SiO2(101) (α-cristobalite, 4.9 single silanols/nm²), band of the O-H stretch of hydrogen-bonded OH bonded to Si (one mode per cell) at the reacting site before the step O-HfCl3* + H2Se → O-HfCl2(SeH)* + HCl (earlier: HfCl4 binds at O-H and loses Cl as HCl), cell area 1.6 nm²; HSE06-D3(BJ) (remark: such values missed their lab check in r2SCAN+rVV10); ν̃_harm 3698 1/cm